Simulation summary

When gaseous Co(CO)(NO)(thf) (name: carbonyl(nitrosyl)(tetrahydrofuran)cobalt) is calculated with ωB97M-V//ωB97X-D3(BJ) (remark: spin-contaminated), the N 2p weight in the excess-electron MO of the fragmented anion is 50 %, the O 2p weight in the excess-electron MO of the fragmented anion is 38 %, the C 2p weight in the excess-electron MO of the fragmented anion is 7 %, the proportion of the fragmented anion's extra-electron orbital not accounted for by shells occupied in the isolated atoms is 5 % and the RMS radius of the excess-electron orbital in the fragmented anion is 1.8 Å.